Ti3S (Cmcm, no. 63) by DFT (PBEsol) (remark: without LO-TO splitting) -> highest optical phonon frequency at Γ 393 1/cm
Zr5ScSn2 (I4/mmm) by DFT (PBEsol) -> DOS within ~0.4 eV of E_F 1.130 states/eV per atom, G_VRH 40.76 GPa, polycrystalline Young's modulus (Hill) 108.1 GPa, highest Γ-point phonon frequency of the simulation cell 216.4 1/cm, mixing energy relative to Sc3Sn and Zr3Sn in the Pm-3m structure -6.636 meV atom⁻¹, polycrystalline Poisson's ratio ν (Hill average) 0.326
Ti2CrIr (P4/mmm, no. 123) by WC -> DOS within ~0.4 eV of E_F 0.829 states/eV per atom
Ti2CoIrRh2 (P2/c) by DFT (r2SCAN) -> DOS within ~0.4 eV of E_F 0.754 states/eV per atom
Ca2Pd2In3 (C2/m, no. 12) by DFT (PBEsol) -> formation energy from the elements -0.65 eV per atom
ZrPtSi(10-10) surface (P63mc, no. 186), t_film = 3.6 Å by DFT (r2SCAN) -> average distance from each atom to its closest neighbor 2.513 Å, extent of the slab's atomic coordinates along the surface normal 2.242 Å, shortest nearest-neighbor distance 2.378 Å
ε-InSe (P-6m2) by optB88-vdW -> electron band mass 0.07 m_0 [measured: InSe (phase not stated): electron mass = 0.143 m_e]
MgCu2SiSSe3 (Cm, no. 8) by DFT (PBEsol) (remark: without LO-TO splitting) -> highest optical phonon frequency at Γ 458 1/cm
Zn3GaO4 (I-42m, no. 121), Al_Ga defect, 1 in every 4 substituted by hybrid DFT (HSE06) -> DOS within ~0.4 eV of E_F 0.089 states/eV per atom
SrBi2O6 (P-31m), Ru substituting for Bi, 25% Ru by DFT (LDA) (remark: doubtful: the moment doesn't fit the electron count, so bands are partly filled on this k-mesh) -> calculated largest gap near E_F 0.216 eV, calculated electronic gap between occupied and empty levels 0.000 eV [measured: undoped SrBi2O6 (P-31m): optical gap = 2.0 eV (diffuse reflectance)]
Sr2HFCl2 (P-4m2, no. 115), S_Cl defect, 1 in every 16 substituted by DFT (PBEsol) -> calculated largest gap near E_F 3.475 eV, calculated electronic gap between occupied and empty levels 0.227 eV
ordered Zr0.8Ti0.2N (R-3m, no. 166) by hybrid DFT (HSE06) -> DOS within ~0.4 eV of E_F 0.290 states/eV per atom
YCuSi(11-20) surface (P-6m2, no. 187), t_film = 12.2 Å by DFT (PBEsol) -> surface energy per unit area 1.80 J/m²
Mg5Ni (P-62m, no. 189), neutral Mg_Ni defect, supercell of 36 atoms by MS-B86bl -> DOS within ~0.4 eV of E_F 0.395 states/eV per atom
SrAgGe3 (I4mm, no. 107), neutral v_Ag defect, supercell size: 25 atoms, reference: pure elements by revTPSS (remark: doubtful: it includes the strain energy of another functional's geometry) -> defect formation enthalpy ΔH_f 0.48 eV
BaRhIrSn2 (P4/nmm, no. 129), neutral Sn_Rh defect, supercell size: 30 atoms, reference: pure elements by hybrid DFT (HSE06) (remark: doubtful: it includes the strain energy of another functional's geometry) -> defect formation enthalpy ΔH_f 1.38 eV
Ba5Mg4Ga(1 1 0) surface (P4/mmm, no. 123), t_film = 8.8 Å by DFT (r2SCAN) -> surface energy per unit area 0.45 J/m²
chalcopyrite ZnSiP2 (I-42d), Ca substituting for Zn, 1 in 8 by evGW0@r2SCAN -> calculated largest gap near E_F 1.792 eV, calculated electronic gap between occupied and empty levels 1.792 eV [measured: undoped ZnSiP2 (I-42d): band gap = 2.08 eV (300 K, pseudodirect, reflectance spectra)]
Sc2Hf5ZrN8 (I4/mmm) by DFT (PBEsol) -> atomic volume 11.3 Å³ per atom
Mn3Fe2Co (Cmm2, no. 35) by DFT (r2SCAN) (remark: doubtful: it relaxed to a cell whose proportions differ from the given one's by over 8%) -> atomic volume 13.2 Å³ per atom
ordered CsMg0.5Zn0.5TlF4 (Amm2, no. 38) by DFT (LDA) -> electron band mass 0.66 m_0
beta-TaNO (P21/c, no. 14), Zn_Ta defect, 1 in every 8 substituted by r2SCAN+D3(BJ) -> ΔE_sub 8.18 eV
Rb2Te5(1 1 0) surface (C2/m, no. 12), t_film = 13.5 Å by hybrid DFT (HSE06) -> EA 2.50 eV
TiMo5Al2 (R-3m, no. 166), neutral v_Al defect, supercell size: 32 atoms, reference: pure elements by DFT (PBEsol) (remark: doubtful) -> defect formation enthalpy ΔH_f 0.78 eV
Co3Ni3Cu(10-10) surface (P63/m, no. 176), t_film = 11.3 Å by r2SCAN+rVV10 (remark: doubtful: it includes the strain energy of another functional's geometry) -> surface energy per unit area 2.77 J/m²
AuBi2F12 (P-1, no. 2) by DFT (LDA) (remark: doubtful: it includes the strain energy of another functional's geometry) -> formation energy from the elements -1.80 eV per atom
Li4Ba4BiSb3 (I4mm, no. 107) by TPSSh (remark: doubtful: it includes the strain energy of another functional's geometry) -> mixing energy relative to LiBaBi and LiBaSb in the P4/nmm structure -0.441 meV atom⁻¹
MgYRh (Pnma) by DFT (PBEsol) -> θ_D from the mean sound velocity 288.1 K
MgCo2P2 (I4/mmm, no. 139) by DFT (LDA) -> DOS within ~0.4 eV of E_F 0.555 states/eV per atom
Mg4GaSn5(1 1 0) surface (P4/mmm, no. 123), t_film = 7.1 Å by r2SCAN+D3(BJ)-ATM -> vacuum work function 4.02 eV
cation-ordered orthorhombic ZnTiN2(0 1 0) surface, t_film = 16.2 Å by hybrid DFT (HSE06) -> calculated direct band gap 3.385 eV
SrCa8Mg4 (C2/m, no. 12), Ta_Ca defect (14-fold site), 1 in every 16 substituted by DFT (PBEsol) -> DOS within ~0.4 eV of E_F 1.141 states/eV per atom